First-principles data

r²SCAN+U+rVV10 shifted to the HSE06 gap run on Fe2SbCl8 [C2/m, No. 12] finished: n(0) = 3.26, high-frequency dielectric constant ε∞ = 10.6, real part of the complex refractive index at 589 nm = 1.96, optical birefringence (λ → ∞) = 2.849, 589 nm birefringence = 0.499, lowest photon energy with direct absorption coefficient α_dir ≥ 1 μm⁻¹ = 0.45 eV
r²SCAN run on LiGaCl4 [P21/c] finished: energy offset between the first and second valence bands = 0.00 eV
r²SCAN run on CrNiIr [Imm2, No. 44] finished: size of the spin moment per chromium atom with spin-orbit interaction included = 2.22 μ_B, size of the spin moment per nickel atom with spin-orbit interaction included = 0.23 μ_B, size of the spin moment per iridium atom with spin-orbit interaction included = 0.16 μ_B
r²SCAN+U run on MgMnTi(PO4)3 [Cc, No. 9] finished: unsigned quadrupole coupling constant (QCC) of Mn = 60.8 MHz, position of the highest-frequency peak in the manganese NQR spectrum = 17.6 MHz, EFG Vzz (Ti) = -0.83 ×10²¹ V/m², quadrupole asymmetry parameter for titanium = 0.78, unsigned quadrupole coupling constant (QCC) of Ti = 4.99 MHz, position of the highest-frequency peak in the titanium NQR spectrum = 0.998 MHz
r²SCAN run on CoRh4Pt5 [Pmmm, No. 47] finished: average net Bader charge per Co atom = 0.64 e, average net Bader charge per Rh atom = 0.18 e, average net Bader charge per Pt atom = -0.27 e
r²SCAN run on TaV4Mo5 [P4/mmm, No. 123] finished: EFG Vzz (Ta) = 2.53 ×10²¹ V/m², quadrupole asymmetry parameter for tantalum = 0.00, unsigned quadrupole coupling constant (QCC) of Ta = 194 MHz, position of the highest-frequency peak in the tantalum NQR spectrum = 41.6 MHz
r²SCAN+rVV10 run on Cu4Ge3SiO12 [Pmm2] finished: CB effective mass mn* within the layers = 3.0 m₀, me* (DOS) = 8.4 m₀, Nc at 300 K = 6.1e+20 cm⁻³, splitting between the lowest CB and the next like-spin CB = 0.00 eV, mh* = 4.2 m₀, in-plane hole effective mass m*h,∥ = 4.0 m₀
r²SCAN run on NaEuO2 [C2/c] finished: density = 5.96 g/cm3
r²SCAN+rVV10 run on CsNaSeCl6 [P312, No. 149] finished: E_f = -1.26 eV/atom
r²SCAN run on Zr3PdZn3 [Imm2, No. 44] finished: zirconium 4d density of states at the Fermi energy per eV per zirconium atom = 1.18, palladium 4d density of states at the Fermi energy per eV per palladium atom = 0.20, zinc 3d density of states at the Fermi energy per eV per zinc atom = 0.018
r²SCAN+U run on Ag3Co2Cl8 [C2/m, No. 12] finished: EFG Vzz (Co) = 0.37 ×10²¹ V/m², quadrupole asymmetry parameter for cobalt = 0.50, unsigned quadrupole coupling constant (QCC) of Co = 3.79 MHz, position of the highest-frequency peak in the cobalt NQR spectrum = 0.791 MHz
r²SCAN+U run on Ba2MnTiO6 [R-3m, No. 166] finished: 5p orbital population per Ba atom (occupied states) = 5.9, occupied Ba 5p band centre relative to the VBM = -10.40 eV, 3d orbital population per Mn atom (occupied states) = 4.8, occupied Mn 3d band centre relative to the VBM = -3.84 eV, 3d orbital population per Ti atom (occupied states) = 2.0, occupied Ti 3d band centre relative to the VBM = -3.06 eV
r²SCAN+rVV10 run on RbGdAgTe3 [Cmcm], 155Gd Mössbauer spectrum finished: Gd isomer shift relative to the SmPd3 source = 0.53 mm/s, gadolinium nuclear quadrupole coupling e²Qq = -2.35 mm/s, EFG Vzz (Gd) = -5.35 ×10²¹ V/m², quadrupole asymmetry parameter for gadolinium = 0.90
r²SCAN+rVV10 run on C10H14Br2ClN [P-1] finished: C44 = 8.3 GPa, C55 = 8.1 GPa, C66 = 7.2 GPa, C14 = 1.7 GPa, C15 = -0.4 GPa, C16 = 0.2 GPa
r²SCAN run on MgAg6Sn [P4/mmm] finished: 4d orbital population per Ag atom (occupied states) = 9.9, mean energy of the filled silver 4d states measured from the Fermi level = -5.16 eV, 5s orbital population per Sn atom (occupied states) = 1.7, mean energy of the filled tin 5s states measured from the Fermi level = -7.63 eV, 5p orbital population per Sn atom (occupied states) = 3.3, mean energy of the filled tin 5p states measured from the Fermi level = -3.40 eV
r²SCAN+rVV10 run on RbBiMnSe3 [P21/m, No. 11] finished: Mn–Se nearest-neighbor distance = 2.51 Å, Bi–Se nearest-neighbor distance = 2.77 Å, Rb–Se nearest-neighbor distance = 3.45 Å
r²SCAN run on TiWCr [I4mm] finished: 400–700 nm absorption cross section per volume of a sphere in water in the small-particle limit = 9.2 μm²/μm³, 700–1350 nm absorption cross section per volume of a sphere in water in the small-particle limit = 4.0 μm²/μm³
r²SCAN+rVV10 run on KPb2AcCl8 [Pmmm] finished: convex hull distance ΔE_hull = 47 meV/atom, E_coh per atom = 3.86 eV/atom, density = 4.57 g/cm3, SOC-corrected formation energy = -2.015 eV/atom
r²SCAN run on Y2Cu3AuGa4 [P-4m2] finished: imaginary dielectric function ε2 (interband only) at 3 eV = 8.5, imaginary dielectric function ε2 (interband only) at 5 eV = 8.5
r²SCAN run on SrCo4Al8 [I4/mmm, No. 139] finished: compression modulus = 115 GPa
r²SCAN+U run on BaNiO2 [Cmcm, No. 63] finished: energy offset between the first and second valence bands = 0.30 eV
r²SCAN run on ScNiZn11 [C2/m] finished: compression modulus = 104 GPa
r²SCAN run on Cr4AlB6 [Cmmm] finished: plasma energy = 2.73 eV, rms Fermi velocity ⟨v_F²⟩^(1/2) = 3.00 ×10⁵ m/s, product of resistivity and mean free path = 21.3 ×10⁻¹⁶ Ω m², minimum unscreened plasma frequency = 1.21 eV, highest plasma frequency ωp in any direction = 3.41 eV, ρλ along the most favorable axis = 14.1 ×10⁻¹⁶ Ω m²
r²SCAN run on Bi2TiO5 [Cmc21, No. 36] finished: electronic band gap at the r2SCAN level without SOC = 3.14 eV
r²SCAN run on Mg14GaSn [P4/mmm, No. 123] finished: plasma energy = 6.44 eV, rms Fermi velocity ⟨v_F²⟩^(1/2) = 9.61 ×10⁵ m/s, product of resistivity and mean free path = 12.0 ×10⁻¹⁶ Ω m², minimum unscreened plasma frequency = 6.33 eV, highest plasma frequency ωp in any direction = 6.67 eV, ρλ along the most favorable axis = 11.4 ×10⁻¹⁶ Ω m²
r²SCAN+rVV10 run on Au2SbF8 [C2/m] finished: density = 7.10 g/cm3
r²SCAN+rVV10 run on C11H14ClN3O [P21, No. 4] finished: 2p orbital population per N atom (occupied states) = 3.8, occupied N 2p band centre relative to the VBM = -6.90 eV, 3p orbital population per Cl atom (occupied states) = 5.7, occupied Cl 3p band centre relative to the VBM = -1.58 eV
r²SCAN run on Sc2Ni4AlGe3 [P-4m2, No. 115] finished: average volume of scandium atoms by Bader partitioning = 11.4 Å^3, average volume of nickel atoms by Bader partitioning = 15.9 Å^3, average volume of aluminum atoms by Bader partitioning = 6.9 Å^3, average volume of germanium atoms by Bader partitioning = 17.9 Å^3
r²SCAN run on Ti3Ni2Zn3 [P-62m] finished: R(450 nm) = 52 %, R(550 nm) = 58 %, R(633 nm) = 58 %, R(650 nm) = 59 %
r²SCAN+rVV10 shifted to the HSE06 gap run on SrInPuBr6 [P-31c, No. 163] finished: refractive index perpendicular to the c axis at 589 nm = 1.89, index of refraction along c at a wavelength of 589 nm = 1.86
r²SCAN run on Ca4RhGe [C2/c, No. 15] finished: calcium 3d density of states at the Fermi energy per eV per calcium atom = 0.32, rhodium 4d density of states at the Fermi energy per eV per rhodium atom = 0.18, germanium 4s density of states at the Fermi energy per eV per germanium atom = 0.020, germanium 4p density of states at the Fermi energy per eV per germanium atom = 0.43
r²SCAN run on Ho3Pd4Ge4 [Immm] finished: average net Bader charge per Ho atom = 1.64 e, average net Bader charge per Pd atom = -0.68 e, average net Bader charge per Ge atom = -0.55 e